{"formula": "alpha-quartz SiO2", "sg": "P3221", "case": "Ge on Si's site next to a vacancy of O, net spin 1 μB at charge +1 and 0 μB at charge 0, in a metastable form at charge 0", "xc": "HSE06 hybrid DFT", "remark": "one charge is never the lowest (negative U); such values missed their lab check", "energy released on relaxing charge state +1 from the equilibrium geometry of charge state 0 to its own [eV]": 1.43, "Huang–Rhys factor S for relaxation in charge state +1 from the geometry of charge state 0": 42, "effective vibrational energy ħΩ of the charge +1 state along the +1/0 configuration coordinate [meV]": 28, "energy released on relaxing charge state 0 from the equilibrium geometry of charge state +1 to its own [eV]": 1.56, "Huang–Rhys factor S for relaxation in charge state 0 from the geometry of charge state +1": 43, "effective vibrational energy ħΩ of the charge 0 state along the +1/0 configuration coordinate [meV]": 30}
{"formula": "Si", "case": "substitutional germanium dopant next to a substitutional tellurium dopant, total magnetic moment 0 μB for q = +2 and 1 μB for q = +1", "xc": "HISS", "remark": "such values missed their lab check", "energy released on relaxing charge state +2 from the equilibrium geometry of charge state +1 to its own [eV]": 0.03, "Huang–Rhys factor S for relaxation in charge state +2 from the geometry of charge state +1": 0.85, "effective vibrational energy ħΩ of the charge +2 state along the +2/+1 configuration coordinate [meV]": 33, "energy released on relaxing charge state +1 from the equilibrium geometry of charge state +2 to its own [eV]": 0.03, "Huang–Rhys factor S for relaxation in charge state +1 from the geometry of charge state +2": 0.82, "effective vibrational energy ħΩ of the charge +1 state along the +2/+1 configuration coordinate [meV]": 31}
{"formula": "beta-Ga2O3", "sg": "C2/m", "case": "K on Ga's site, on the Ga site with 6 O neighbours at a mean 2.00 Å, net spin 1 μB at charge -1 and 0 μB at charge -2", "xc": "r2SCAN meta-GGA", "remark": "one charge is never the lowest (negative U); such values missed their lab check", "energy released on relaxing charge state -1 from the equilibrium geometry of charge state -2 to its own [eV]": 0.53, "Huang–Rhys factor S for relaxation in charge state -1 from the geometry of charge state -2": 13, "effective vibrational energy ħΩ of the charge -1 state along the -1/-2 configuration coordinate [meV]": 26, "energy released on relaxing charge state -2 from the equilibrium geometry of charge state -1 to its own [eV]": 1.03, "Huang–Rhys factor S for relaxation in charge state -2 from the geometry of charge state -1": 24, "effective vibrational energy ħΩ of the charge -2 state along the -1/-2 configuration coordinate [meV]": 37}
{"formula": "wurtzite ZnO", "sg": "P63mc", "case": "In on Zn's site next to a vacancy of Zn, net spin 1 μB at charge 0 and 0 μB at charge -1", "xc": "HISS", "remark": "such values missed their lab check", "energy released on relaxing charge state 0 from the equilibrium geometry of charge state -1 to its own [eV]": 0.92, "Huang–Rhys factor S for relaxation in charge state 0 from the geometry of charge state -1": 28, "effective vibrational energy ħΩ of the charge 0 state along the 0/-1 configuration coordinate [meV]": 28, "energy released on relaxing charge state -1 from the equilibrium geometry of charge state 0 to its own [eV]": 1.08, "Huang–Rhys factor S for relaxation in charge state -1 from the geometry of charge state 0": 28, "effective vibrational energy ħΩ of the charge -1 state along the 0/-1 configuration coordinate [meV]": 35}